Compound & Symmetry & Functional & Result \\
\hline
monoclinic K$_2$Mg$_3$O$_4$ (potassium magnesium oxide) & C2/c & r2SCAN & effective hole mass parallel to b 2.6 m0; hole effective mass at 3° from the c axis 9.8 m0; hole effective mass m$_h$* at 3° from the (100) normal 39 m0 \\
Ag5GeO4 & P21/c & r2SCAN & hole effective mass at 5° from the c axis 2.0 m0; effective hole mass parallel to b 2.0 m0; hole effective mass m$_h$* at 5° from the (100) normal 4.4 m0 \\
rhombohedral Sc$_8$P$_3$NS$_4$ & R$\bar{3}$m & r2SCAN & S 3p orbital occupancy per atom 4.8; normalized first moment of the occupied S 3p projected density of states about E$_F$ -5.05 eV \\
trigonal C$_4$H$_8$F$_4$MoN$_2$O$_4$Zn & P3$_1$21 & r2SCAN+rVV10 & EFG tensor eigenvalue V$_{zz}$ for Zn 3.15 ×10²¹ V/m²; η$_Q$(Zn) 0.83; magnitude of e²qQ/h at the Zn site 9.31 MHz; highest Zn NQR frequency 2.53 MHz; EFG tensor eigenvalue V$_{zz}$ for Mo 10.0 ×10²¹ V/m²; η$_Q$(Mo) 0.99 \\
CuTiTaS4 & Imma & r2SCAN & size of the spin moment per titanium atom with spin-orbit interaction included 0.48 μB \\
triclinic WP$_4$O$_{13}$ & P$\bar{1}$ & r2SCAN+rVV10 shifted to the HSE06 gap & RI at 589 nm (40° from the c axis) 1.84; refractive index n at 36° from [010] (λ = 589 nm) 1.97; refractive index at 589 nm for light polarized at 24° to a 2.01 \\
orthorhombic Ir$_5$Ga$_2$Si (iridium gallium silicide) & Pbam & r2SCAN & calculated band-gap energy (incl. SOC) 0.00 eV \\
orthorhombic Pb$_3$O$_2$(SO$_3$) & Cmc2$_1$ & r2SCAN+rVV10 shifted to the HSE06 gap & long-wavelength limit of the optical refractive index n$_∞$ 2.21; ε$_∞$ 4.87; real part of the complex refractive index at 589 nm 2.30; long-wavelength birefringence 0.030; optical birefringence at 589 nm 0.029; Abbe coefficient 18 \\